DFT results

AgBaBiSr (space group F$\bar{4}$3m, no. 216), +4.5% biaxial strain in the (111) plane, other dimensions held | AM05 | energy relative to the unstrained cell 26.66 meV/atom | mean in-plane stress, positive in tension 2.607 GPa
KO$_4$Pd$_2$Rb$_3$ (space group Cm, no. 8) | DFT (PBEsol) | mean electron mass 2.05 m_e
Mg2Ta2O7 (space group C2/m) | DFT (r2SCAN) (remark: without LO-TO splitting) | top optical phonon 958 cm-1
CuO$_6$Sr$_4$Zn (space group C2/m, no. 12) | DFT (PBEsol) | elastic Debye temperature 428.4 K
PtS$_3$TeV (space group P3m1, no. 156) | r2SCAN+rVV10 | lowest optical phonon at the zone centre (negative if imaginary) 24.62 cm⁻¹
BN$_6$Sc$_5$ (space group P2/m, no. 10) | MACE-MPA-0 (machine-learned potential) | volume 10.9 Å³/atom
AuCs$_5$O$_2$Se (space group P4/mmm, no. 123) | hybrid DFT (HSE06) | lowest optical phonon at the zone centre (negative if imaginary) 26.97 cm⁻¹
S$_5$TeTiV$_2$ (space group P3m1, no. 156) | HSE06+D3(BJ) | density of states within about 0.2 eV of the Fermi level 0.153 states/eV per atom | spin polarisation near the Fermi level 14.14 % | largest spin moment on one atom 1.184 μB
TlMgScCl6 (space group P312) | DFT (r2SCAN) | hole mass (harmonic mean over directions) 0.766 m_e
Co$_5$Zr (space group F$\bar{4}$3m, no. 216) | MS1 | net moment 1.15 μB/atom
AlO$_4$W (space group C2/m, no. 12) | DFT (PBEsol) (remark: without LO-TO splitting) | top optical phonon 874 cm-1
Hf3WCN3 (space group Amm2) | DFT (PBEsol) | energy of formation -1.27 eV/atom
As$_2$Cl$_2$O$_6$Ti (space group P$\bar{3}$, no. 147) | HSE06+D3(BJ) | mean electron mass 2.37 m_e
AlF$_6$Rh (space group R$\bar{3}$, no. 148), +3% uniaxial strain along [1-100] | DFT (r2SCAN) (remark: without LO-TO splitting) | top optical phonon 660 cm-1
AgCaCoGe$_2$ (space group F222, no. 22) | DFT (PBEsol) | net moment 0.21 μB/atom
MgRb$_2$Se$_4$Zn$_2$ (space group C2/m, no. 12) | DFT (PBEsol) | mean electronic relative permittivity 5.407 | long-wavelength refractive index (mean over directions) 2.325
Ge$_4$Ni$_2$TiZr (space group P4mm, no. 99), at 15 GPa | MS0 (remark: doubtful: the cell isn't fully relaxed) | calculated band gap 0.00 eV
Cd3HgTe4 (space group P-43m) | hybrid DFT (HSE06) | calculated band gap 1.05 eV; vs expt.: Cd0.75Hg0.25Te (alloy, F-43m): optical gap = 1.03 eV (film, electrodeposited, annealed at 300 C, optical absorption)
NbTa2Ru3 (space group Cmmm) | BEEF-vdW | volume 16.2 Å³/atom
Al$_3$TaTi$_2$ (space group Cmmm, no. 65) | DFT (r2SCAN) | density of states within about 0.2 eV of the Fermi level 0.599 states/eV per atom
Ga$_2$H$_2$STe (space group P1, no. 1) | HSE06+D3(BJ) | hole mass (harmonic mean over directions) 2.600 m_e | highest zone-centre vibration of the computed cell 4276 cm⁻¹
GaAl2BAs4 (space group Pmm2) | PET-OMat-S (machine-learned potential) | energy of formation -0.22 eV/atom
H$_2$SSi (space group Cm, no. 8) | hybrid DFT (HSE06) | calculated band gap 2.83 eV
AgBaPdSr (space group Amm2, no. 38) | SevenNet-l3i5 (machine-learned potential) | volume 32.1 Å³/atom
CaF$_6$LiZn (space group P312, no. 149) | DFT (PBEsol) (remark: without LO-TO splitting) | top optical phonon 453 cm-1
Al$_3$Co (space group P4/mmm, no. 123) | hybrid DFT (HSE06) | elastic constant C44 -4.33 GPa
A15 GeMo$_3$ (space group Pm$\bar{3}$n, no. 223) | DFT-LDA | density of states within about 0.4 eV of the Fermi level 0.466 states/eV per atom
LiLuTe2 (space group P3m1) | DFT (r2SCAN) | energy of formation -1.45 eV/atom
Ca$_2$MgSe$_3$ (space group P$\bar{3}$m1, no. 164) | SevenNet-0 (machine-learned potential) (remark: without LO-TO splitting) | top optical phonon 252 cm-1
Hf2TaTi3N6 (space group R32) | SevenNet-l3i5 (machine-learned potential) | volume 10.5 Å³/atom
AgGa$_3$Rh$_2$ (space group P4/mmm, no. 123) | DFT (r2SCAN) | resistivity times mean free path, ρλ (along c) 13.99 10⁻¹⁶ Ω m²
Y6Zn3Al2Ga (space group Immm) | SG4 | volume 22.3 Å³/atom